Ba2ScHO3 (I4mm); HSE06; theoretical band-gap energy: 5.01 eV
Er₃Fe₂Ge₃ (No. 63); r2SCAN (remark: 4f levels left out); theoretical band-gap energy: 0.00 eV
Rb₂ScU₂S₆ (No. 12); HSE06; theoretical band-gap energy: 0.52 eV
Sr₃MnO₅ (No. 140); HSE06; theoretical band-gap energy: 2.82 eV
ordered LaSb₀.₅P₀.₅ (No. 166); r²SCAN+rVV10; theoretical band-gap energy: 0.00 eV
CaCdUF₈ (No. 119); HSE06; theoretical band-gap energy: 3.43 eV
GeSi₂O₆ (No. 15); GW (G₀W₀@r²SCAN); theoretical band-gap energy: 8.49 eV
Ba₃HfIr₂O₉ (No. 194); HSE06; theoretical band-gap energy: 1.07 eV
Cs₂KLiTe₂ (No. 72); HSE06; theoretical band-gap energy: 2.96 eV
C₄H₅LiO₆ (No. 4); HSE06; theoretical band-gap energy: 6.32 eV
CaYAgSe₃ (No. 11); HSE06; theoretical band-gap energy: 1.55 eV
RbZn₂AsH₂ (No. 63); HSE06; theoretical band-gap energy: 2.61 eV
Na₃MoO₄F (No. 62); r2SCAN; theoretical band-gap energy: 4.99 eV
HfSnSe₄ (No. 10); HSE06; theoretical band-gap energy: 0.08 eV
Ni₅AsSe₂ (No. 139); r²SCAN+rVV10; theoretical band-gap energy: 0.00 eV
Cs₄Hg₃F₁₀ (No. 139); HSE06; theoretical band-gap energy: 2.81 eV
Ba₂CuAuP₂ (No. 187); HSE06; theoretical band-gap energy: 0.00 eV
pyroxene NaGe₂VO₆; HSE06; theoretical band-gap energy: 3.36 eV
BaIrSn (No. 14); r2SCAN; theoretical band-gap energy: 0.00 eV
La₄S₇ (No. 121); HSE06; theoretical band-gap energy: 0.00 eV
Y₃MgNi (No. 11); r2SCAN; theoretical band-gap energy: 0.00 eV
C6H2Br2N2O (P212121); HSE06; theoretical band-gap energy: 2.72 eV
MnScInF₆ (No. 149); HSE06; theoretical band-gap energy: 4.78 eV
Tl₂Zr(BO₃)₂ (No. 166); HSE06; theoretical band-gap energy: 4.78 eV